DFT results

Formula; Space group; Case; Theory; Result
Y₂Te₃S₂; Cmcm; start: r²SCAN; G₀W₀@r²SCAN; hot-electron inelastic mean free path at 5 eV calculated with G0W0 1.8 nm
1T-GeTe₂; -; -; G₀W₀@r²SCAN; "hot-electron inelastic mean free path at 5 eV calculated with G0W0 1.3 nm; G0W0 hole lifetime at 2 eV 2.5 fs; G0W0 hole inelastic mean free path at 2 eV 1.8 nm"